{"compound": "Fe₅Rh₂Pt", "space_group": "I4/mmm, no. 139", "method": "r²SCAN", "3d-projected local density of states at the Fermi level per eV per iron atom": 0.82, "4d-projected local density of states at the Fermi level per eV per rhodium atom": 0.29, "5d-projected local density of states at the Fermi level per eV per platinum atom": 0.46}
{"compound": "Fe₂HfSi", "space_group": "Cmcm, no. 63", "method": "r²SCAN", "average Bader volume of Fe [Å3]": 14.0, "average Bader volume of Hf [Å3]": 13.8, "average Bader volume of Si [Å3]": 14.7}